First-principles data

The reaction [C4H10O2Si]H* + Hf(NMe2)4 → [C4H10O2Si]Hf(NMe2)3* + HNMe2 (Hf(NMe2)4 = tetrakis(dimethylamido)hafnium) at a full inhibitor layer of butyltrihydroxysilane (bound by Si(nBu)(OH)3 + H* → SiC4H11O2* + H2O; 2.8 per nm²), less one molecule per cell, on amorphous SiO2 surface with an OH density of 4.1 nm⁻² (1.45 nm² cell) was studied in r²SCAN+rVV10 (remark: not checked against measurements; from a constrained structure, not a true saddle; one patch of a glass that a learned potential made; the slab has a lower form), where its TS energy relative to separated reactants equals -1.12 eV and its E_TS − E_IS, with the adsorbed state as initial state (IS) equals 0.01 eV.